With PBEsol, we obtain for a vacancy-ordered double perovskite I6PtRb2(111) slab (19.3 Å film) a surface energy of 0.07 J/m². Calculations on an AsNbSi(100) slab (No. 129) (13.9 Å film) with r²SCAN yield a work function of 4.42 eV.